First-principles data

Calculations on N2O(ads) → NO(ads) + N(ads) on Ir(111) at a CO precoverage of 7.8 nm⁻² (periodic surface cell of 1.03 square nanometres) with rev-vdW-DF2 (remark: not checked against measurements; the layer rearranges into a higher form than its reference, and a lower one may exist) yield a ΔEr (each adsorbed species calculated separately) of -0.95 eV. With HSE06-D3(BJ)//r2SCAN+rVV10, we obtain for the etch step (*N)2(*NH)SiCl + HCl(g) → (*N)(*NH)SiCl2 + *NH (HCl breaking the Si-N back bond (to *N)) on β-Si3N4(0001) with 6.0 NH2 and 6.0 NH per nm² (1.50 nm² cell) (remark: not checked against measurements) an energy of the product state with respect to the non-interacting reactants of 1.92 eV and a reaction energy ΔE at the best site identified (product minus isolated reactants) of 0.78 eV. Calculations on the reaction Zr(N(CH3)2)2* → Zr(CH3NCH2)(N(CH3)2)* + H* on Al-terminated D023-ZrAl3(110) with r2SCAN+rVV10//rev-vdW-DF2 (remark: this method puts whole depositions too far uphill) yield a ΔEr (each adsorbed species calculated separately) of 0.00 eV. Calculations on SiHCl* → SiCl* + H* on Rh(100) with optB88-vdW//rev-vdW-DF2 (remark: not checked against measurements) yield a ΔEr (each adsorbed species calculated separately) of -1.17 eV. With rev-vdW-DF2//r2SCAN+rVV10, we obtain for the reaction Cl* + H* → HCl(g) (recombinative desorption) at two bonded surface atoms (In-Cl and As-H) on otherwise clean InAs(110) surface (1.57 nm² simulation cell) (remark: not checked against measurements) a reaction energy with products at infinite separation of 1.03 eV, a reaction energy ΔE before by-product desorption, products adsorbed of 0.78 eV and an energy of desorption of the gaseous product of 0.25 eV. With PBE0-D3(BJ) on r2SCAN+rVV10 geometries, we obtain for the reaction Zn-O + HCl → Zn-Cl + H-O of one molecule with one Zn-O bond in Zn2SiO4 with an amorphous structure (reaction at one typical 2 Å bond, where the attacked Zn has 5 O ligands and the departing O binds 4 Zn at 87°, 119° and 126° to that bond) (remark: the same calculation in r2SCAN+rVV10 missed its lab check on reaction energies; a learned potential made the glass; other bonds change too; the search is unsure in glasses with a metal; the molecule falls apart with no barrier; includes a lasting rearrangement of the glass) a net reaction energy E_rxn (reference: molecule in vacuum and empty glass matrix, negative values favorable) of 0.27 eV. Calculations on the reaction Ni(CH2CHCH)* → Ni* + CH2CHCH* on Ni/Si-terminated NiSi(010) (axes b < a < c) with rev-vdW-DF2 (remark: this method puts whole depositions too far uphill) yield a ΔEr (each adsorbed species calculated separately) of -0.13 eV. Calculations on the reaction Si2Cl6 → SiCl3* + SiCl3* (dissociative adsorption; SiCl3 = trichlorosilyl) on bare monoclinic HfO2(-111) (computational cell spanning 1.31 nm^2) with r2SCAN+rVV10 (remark: not checked against measurements) yield a ΔE from reactants at infinite separation to product of -0.07 eV and a ΔE_rxn relative to the separated reactants, best site found of -3.05 eV.